Computed values

[SevenNet-l3i5 (machine-learned potential)] CuHg2InSe4 (I-4): cell volume per atom = 28 Å³/atom
[HSE06 hybrid DFT] Cu2CdGeSSe3 (Cm), under 4 GPa pressure: theoretical smallest direct gap = 1.239 eV
[r2SCAN meta-GGA] GaAl2Sb3 (I-4m2): cell volume per atom = 29 Å³/atom
[DFT (PBEsol)] ZrMoNiSi3 (Amm2): theoretical bandgap = 0.0 eV
[optPBE-vdW] Mg4SbPN6 (Cm): electron band mass = 0.33 mₑ
[AM05] La2NbAsO8 (I-4m2): ω_max(Γ) of the simulation cell = 867.3 cm⁻¹
[r2SCAN meta-GGA] In2ZnHfN4 (Pm): Hf-site bond length averaged over the 4 nearest neighbours = 2.067 Å
[r2SCAN meta-GGA] YPdP (P6_3/mmc), +3% (0001) biaxial strain (remark: without LO-TO splitting): highest-frequency Γ mode without LO–TO splitting = 264 cm⁻¹
[HSE06 hybrid DFT] NiBiIn4 (P4/mmm) (remark: without LO-TO splitting): highest-frequency Γ mode without LO–TO splitting = 172 cm⁻¹
[PET-OMAD-S (machine-learned potential)] ZrTi2Ag (P4/mmm): cell volume per atom = 18 Å³/atom
[GLLB-SC] AlAsO4 (I-4), +3% (001) biaxial strain: theoretical smallest direct gap = 8.079 eV
[PET-MAD-S 1.6 (machine-learned potential)] AgCu2I4 (P-42m), under biaxial strain of +2.4% in the (001) plane, other dimensions fixed: strain energy Es = 5.518 meV per atom, half-trace of the in-plane stress tensor (compression negative) = 1.073 GPa
[DFT (PBEsol)] Pb3Mg2S3Se2 (R3m): cell volume per atom = 23 Å³/atom
[rVV10] Bi4As2Se3 (P-3m1) (remark: without LO-TO splitting): highest-frequency Γ mode without LO–TO splitting = 163 cm⁻¹
[r2SCAN meta-GGA] CaAl2P2 (R-3m): cell volume per atom = 21 Å³/atom
[r2SCAN meta-GGA] CaYCuSi (F-43m): frequency of the lowest Γ-point optical mode (negative values denote imaginary frequencies) = 89.06 cm⁻¹, λep = 0.384, electron mean free path (EMFP) at 300 K = 7.529 nm
[HSE06 hybrid DFT] BeHg3Te2S2 (Cmm2): cell volume per atom = 27 Å³/atom
[DFT-LDA] La2CdO2 (Fmmm): cell volume per atom = 21 Å³/atom
[HSE06 hybrid DFT] ScAlCO (P6_3mc): theoretical bandgap = 2.2 eV
[HSE06 hybrid DFT] CdCuSb2 (Amm2) (remark: doubtful: it includes the strain energy of another functional's geometry): ΔHf = 0.1 eV/atom
[DFT (PBEsol)] FeTaO4 (F222): cell volume per atom = 12 Å³/atom
[DFT (PBEsol)] In4AsPBi2 (I-4), -0.75% (001) biaxial strain: strain energy Es = 0.662 meV per atom, half-trace of the in-plane stress tensor (compression negative) = -0.447 GPa
[rSCAN] Al4AsBi3 (Pmm2) (remark: doubtful: it includes the strain energy of another functional's geometry): ΔHf = -0.1 eV/atom
[DFT (PBEsol)] CsRbS (P6_3/mmc) (remark: without LO-TO splitting): highest-frequency Γ mode without LO–TO splitting = 163 cm⁻¹